DFT results

Task: estimate the r2SCAN meta-GGA result for the point defect V_O[0] in pyrite iridium dioxide (oxygen-rich environment).
Answer: formation enthalpy 4.1 eV

Task: estimate the a fit to the RPA's screening (on r²SCAN's bands) result for BiInS₃ (Cmc2₁).
Answer: inverse screening length 1.23 Å⁻¹

Q: What does r2SCAN meta-GGA give for Na₂CdSnS₄ (Pmn2₁)?
A: The E_form is -0.9 eV per atom.

Q: What does r2SCAN meta-GGA give for the (110) surface of chalcopyrite CdSiAs2 (I-42d)?
A: The valence band maximum below the vacuum level is 5.4 eV.

Q: What does r2SCAN meta-GGA give for CaSc₂O (R3̄m)?
A: The net magnetic moment μ is 0.0 Bohr magnetons per atom.

Q: What does r²SCAN+rVV10 give for wurtz-stannite Li₂CdGeO₄?
A: The theoretical density is 4.77 g cm⁻³, the energy relative to competing phases is -2 meV/atom and the E_coh per atom is 4.47 eV per atom.

Q: What does r2SCAN meta-GGA give for the (112) surface of CaAu2 (Imma)?
A: The specific surface energy is 0.8 J/m2.

Q: What does PBE0 give for CaTeO₃ (calcium tellurite) (P2₁)?
A: The PBE0 band gap is 5.16 eV.

Q: What does r2SCAN meta-GGA give for a (011)-oriented NdSbSe surface (Pnma)?
A: The specific surface energy is 0.7 J/m2.

Task: estimate the r²SCANh result for Ag8Cu8Hg7MnGe8S32 (I-4) (remark: the magnetic order is undecided).
Answer: net magnetic moment μ 0.1 Bohr magnetons per atom

Task: estimate the r2SCAN meta-GGA result for Bi₄O₃(BO₃)₂ (P2₁/c).
Answer: ε_STH − ε_VBM 1.55 eV and self-trapping energy E_ST of a hole 0.613 eV

Task: estimate the r²SCAN+rVV10 result for YPd₃Al₂ (Imma).
Answer: calculated E_gap 0.0 eV

Q: What does r2SCAN meta-GGA give for a (101̄0)-oriented ordered Ga₀.₅Al₀.₅N surface (P3m1)?
A: The semilocal electron affinity χ = E_vac − E_C is 2.64 eV and the semilocal ionization energy is 6.06 eV.

Task: estimate the HSE06 hybrid DFT result for Bi3InO6 (R-3).
Answer: calculated direct gap E_g^dir 3.42 eV and calculated band gap including spin-orbit coupling 3.13 eV

Task: estimate the r2SCAN meta-GGA result for Ti₂MoIn (P4/mmm).
Answer: E_form -0.3 eV per atom

Task: estimate the r2SCAN meta-GGA result for Ni₆CuAl (P4/mmm).
Answer: theoretical density 8.47 g cm⁻³, energy relative to competing phases 38 meV/atom, E_coh per atom 4.60 eV per atom and density of states at the Fermi energy 0.68 per eV per atom